Simulation summary

Al₃Ni intermetallic (space group Pnma, no. 62), Al self-interstitial / RPBE + transition-state theory with r²SCAN vibrations (remark: the same calculation in r2SCAN missed its lab check on diffusion in compounds; its lowest form is Al on Ni's site plus Ni interstitial) / log10 of the defect's own diffusion coefficient in cm²/s at 300 °C (along a) -7.0
silicon vacancy on the silicon-terminated (110) face of B20-type RhSi, most stable termination, unreconstructed / RPBE + transition-state theory with r²SCAN vibrations (remark: the same calculation in r2SCAN missed its lab check on pure metals' adatoms; a lower path may exist) / log10 of the defect's own diffusion coefficient in cm²/s at 300 °C (across [001]) -18.6 / log10 of the surface mass-transport diffusivity δD in cm³/s at 100 °C (across [001], stoichiometric crystal) -43.6 / log10 of the surface mass-transport diffusivity δD in cm³/s at 300 °C (across [001], stoichiometric crystal) -32.0 / log10 of the surface mass-transport diffusivity δD in cm³/s at 400 °C (across [001], stoichiometric crystal) -28.8